DFT results

r2SCAN gives TaGaBaO₅ [No. 15] a calculated min. direct gap of 4.04 eV and a calculated Eg (with SOC) of 3.93 eV. r2SCAN gives Rh₅Sc₂Si [No. 55] an unscreened Drude plasma frequency ħω_p of 3.32 eV, a minimum unscreened plasma energy over polarizations of 2.72 eV, a lowest bulk plasmon energy of 11.34 eV, a solar energy absorption of an opaque layer of 43 %, a daylight transmittance of a 10 nm film of 18 % and a width of the hyperbolic region of 0.00 eV. r2SCAN gives CuRhFe₂ [No. 139] a 3d-projected electron count per Fe site in the occupied bands of 6.6, a mean energy of the filled iron 3d states measured from the Fermi level of -3.10 eV, a 4d-projected electron count per Rh site in the occupied bands of 8.5, a mean energy of the filled rhodium 4d states measured from the Fermi level of -2.96 eV, a 3d-projected electron count per Cu site in the occupied bands of 9.7 and a mean energy of the filled copper 3d states measured from the Fermi level of -3.30 eV. r2SCAN+rVV10 gives Bi₄Ba₆O [No. 128] an average atomic basin volume of barium from Bader analysis of 31.8 Å³, an average atomic basin volume of bismuth from Bader analysis of 54.7 Å³ and an average atomic basin volume of oxygen from Bader analysis of 18.5 Å³. HSE06 predicts that AmNa₃I₆ [No. 5] has a calculated min. direct gap of 1.87 eV. r2SCAN predicts that BaCaMg2In2 [P-3m1] has a dNN(Mg–In) of 2.95 angstrom, a dNN(Ca–Mg) of 3.32 angstrom and a dNN(Ba–In) of 3.82 angstrom. r2SCAN+U gives MoZr₂CeO₈ [No. 65] an average Ce Bader charge of 2.43 e, an average Zr Bader charge of 2.69 e, an average Mo Bader charge of 2.42 e and an average O Bader charge of -1.28 e. r2SCAN gives MgLa₄ [No. 87] an average atomic basin volume of lanthanum from Bader analysis of 35.4 Å³ and an average atomic basin volume of magnesium from Bader analysis of 29.4 Å³.